## Ba2CuZn (R3m)
LDA results
heat of formation: -0.10 eV per atom